Calculated properties

We ran HSE06 on the (10-10) facet of γ-MnSe (film thickness 10.8 Å) (remark: not the ground state) and found that its IP is 5.42 eV.
We ran PBEsol on the (110) facet of BrF2HgRb (P21/m, monoclinic) (film thickness 7.8 Å) and found that its IP is 6.76 eV.